| compound | space group | case | functional | net magnetization [μB/atom] |
|---|---|---|---|---|
| VSnS₄ | P2/c | 2D form, thickness 1 layer | HISS | 0.17 |